With ωB97M-V//PBE0-D3(BJ), we obtain for the gas-phase reaction Mo(C6H6)2 → Mo(C6H6) + C6H6 (remark: not checked against measurements; unsure, as CCSD(T) disagrees) an enthalpy of reaction at 298 K of 326.7 kJ/mol.
With PW6B95-D3(BJ)//ωB97X-D3(BJ), we obtain for the oxidative addition [Ir(Me-amd)(CO)] + SiH₄ → [IrH(Me-amd)(SiH₃)(CO)] in the gas phase (Me-amd: N,N'-dimethylacetamidinate) (remark: the same calculation in ωB97M-V missed its lab check on transition metals' reaction enthalpies) a ΔH_rxn at 298 K of -225.8 kJ/mol.